{"compound": "Ga6P5Sb", "space_group": "No. 8", "system": "(010) facet, film thickness 17.6 Å", "method": "DFT-HSE06", "surface formation energy [J m⁻²]": 0.89}
{"compound": "Ti2HfGeO8", "space_group": "No. 71", "system": "fluorine-for-oxygen substitution (next to 1 Hf and 2 Ti), substitution level 1/32", "method": "Hartree-Fock", "total magnetization of the cell [μ_B]": 1, "maximum site-projected spin moment [μ_B]": 0.422}
{"compound": "AlFe2", "space_group": "No. 141", "system": "(001) facet, film thickness 5.6 Å", "method": "DFT-r2SCAN", "magnetization M [μ_B/atom]": 1.66}
{"compound": "MoHf4C5", "space_group": "No. 166", "method": "r2SCAN+SOC", "electronic DOS in a window of about ±0.4 eV centered on the Fermi energy [states/eV per atom]": 0.201}
{"compound": "Ta2Nb5Rh", "space_group": "I4/mmm", "system": "neutral Ta vacancy, 32-atom cell, from the pure elements", "method": "PET-OMat-S (machine-learned potential)", "E_f [eV]": 2.95}
{"compound": "In4Sn", "space_group": "P4/nbm", "system": "(100) surface, 12.9 Å film", "method": "DFT-PBEsol", "theoretical band gap [eV]": 0.00}
{"compound": "cubic CdTe", "system": "platinum-for-cadmium substitution, substitution level 1/16", "method": "DFT-HSE06", "remark": "doubtful: it includes the strain energy of another functional's geometry", "ΔE_sub [eV]": 2.06}
{"compound": "Rh2Tl2Cs4BrCl11", "space_group": "No. 6", "system": "closely spaced dopants", "method": "r2SCAN+SOC", "remark": "doubtful: it includes the strain energy of another functional's geometry", "pair association energy (negative favors association) [eV]": -0.004}
{"compound": "BeRbF3", "space_group": "No. 19", "method": "SCAN+rVV10", "remark": "doubtful: it includes the strain energy of another functional's geometry", "E_form [eV/atom]": -3.42}
{"compound": "Ba3Pd7In2", "space_group": "C2/m", "system": "Tl substituting for In, 1 in 6", "method": "DFT-PBEsol", "electronic DOS in a window of about ±0.4 eV centered on the Fermi energy [states/eV per atom]": 0.436}
{"compound": "Bi2SrLi4", "space_group": "No. 166", "system": "(11-20) facet, film thickness 9.5 Å", "method": "HSE12+SOC", "electron affinity [eV]": 2.76}
{"compound": "YIrPtSi2", "space_group": "P4/nmm", "system": "neutral Pt-on-Ir antisite, 40-atom cell", "method": "vdW-DF", "electronic DOS in a window of about ±0.4 eV centered on the Fermi energy [states/eV per atom]": 0.343}
{"compound": "V2NiSe6", "space_group": "No. 12", "system": "sulfur-for-selenium substitution (site 2 of 3), substitution level 1/18", "method": "PBEsol+DMFT", "largest long-lived d-shell local moment in the paramagnetic state [μ_B]": 0.144, "largest instantaneous d-shell magnetic moment [μ_B]": 1.809}
{"compound": "AlZnAu2Mg", "space_group": "No. 156", "method": "DFT-r2SCAN", "electronic DOS in a window of about ±0.4 eV centered on the Fermi energy [states/eV per atom]": 0.234}
{"compound": "BiSeI", "space_group": "No. 62", "system": "tellurium-for-iodine substitution, substitution level 1/8", "method": "PBE0@PBE", "remark": "doubtful", "theoretical largest eigenvalue gap in the neighborhood of the Fermi level [eV]": 1.451, "measured": "undoped BiSeI (Pnma): optical gap 1.32 eV (light polarised E perpendicular to c)"}
{"compound": "MoFeRhNi", "space_group": "I-4m2", "system": "(100) surface, 9.1 Å film", "method": "PET-OMat-S (machine-learned potential)", "surface formation energy [J m⁻²]": 2.66}